Calculated properties

1. Co2ZnSn (Fm-3m): r2SCAN Co-projected spin moment magnitude from a calculation with spin-orbit coupling 0.91 Bohr magnetons